First-principles data

Task: estimate the DD-RSH-CAM, as a correction to r2SCAN result for a Mg2SeS(112) slab (space group #115).
Answer: ionisation energy by DD-RSH-CAM 7.56 eV and electron affinity by DD-RSH-CAM 2.77 eV